When the (101) surface of LaCo2As2 (I4/mmm) (11.2 Å film) is calculated with DFT-PBEsol, the surface formation energy is 1.2 J m⁻².
We ran DFT-HSE06 on the (010) surface plane of Cu2 Mg1 S1 Se3 Si1 (#8) (d_slab = 11.9 Å) and found that its surface formation energy is 0.5 J m⁻².